[GGA-PBE] monoclinic Na₂Cr₂O₇ (No. 5): E_form = -1.9 eV per atom; vs lab value: Na2Cr2O7 (P-1): formation enthalpy -1978.6 kJ/mol (298 K)
[r²SCAN] Sr2Ni3Sb2O12 (P312): E_form = -1.7 eV per atom
[GGA-PBE] ZrFe3B2 (P6/mmm): E_form = -0.5 eV per atom
[r²SCAN] rhombohedral Ca₃SiO₅ (No. 148): E_form = -3.1 eV per atom; vs lab value: Ca3SiO5 (phase not stated): formation enthalpy -2929.2 kJ/mol (single crystal, 298 K)
[r²SCAN] tetragonal SrPd₂Cd₂ (No. 139): E_form = -0.4 eV per atom
[GGA-PBE] tetragonal BaRhSF (No. 129): E_form = -1.9 eV per atom
[r2SCAN+rVV10] RbNb3O2N4 (C2/c): E_form = -1.6 eV per atom
[r²SCAN] tetragonal ZnCo₂InSe₄ (No. 111): E_form = -0.5 eV per atom
[r2SCAN+U] rhombohedral Rb₃VF₆ (No. 166): E_form = -3.1 eV per atom
[r²SCAN] orthorhombic TmFeO₃: E_form = -2.9 eV per atom
[r²SCAN] CuOsO4 (P2/c): E_form = -1.0 eV per atom
[r2SCAN+rVV10] tetragonal BaPdSi₂O₆ (No. 139): E_form = -2.7 eV per atom